According to SevenNet-0 (machine-learned potential), Pb5Te3SSe (Cm) has a VRH shear modulus G of 19.78 GPa, a Hill Young's modulus EH of 51.03 GPa, a Poisson's ratio (Hill) of 0.290, a longitudinal wave velocity of the polycrystalline aggregate of 2.930 km s⁻¹, an isotropic aggregate VS of 1.593 km s⁻¹ and a Debye temperature from elastic constants of 165.6 K. According to r2SCAN, In2AlSe2P2 (C2/m) has a volume per atom of 22.1 Å^3/atom. At the r2SCAN level, ScInN2 (Pmn21) shows a volume per atom of 15.1 Å^3/atom. At the PBEsol level, Tl2YLaS4 (P2/m) shows an isotropic aggregate VS of 2.073 km s⁻¹ and a Debye temperature from elastic constants of 230.4 K. According to r2SCAN, GaAl3Ag4Sc4 (Imm2) has a computed bandgap of 0.00 eV. According to r2SCAN, Ga2Hg2Sr (I4/mmm) has a volume per atom of 24.0 Å^3/atom. At the HSE06 level, MgIn2SnAs4 (I-42m) (at 2 GPa) shows a computed direct gap Eg,dir of 1.032 eV. According to BLYP, VPd2Au (Fmmm) has a magnetic moment of 0.00 μ_B/atom.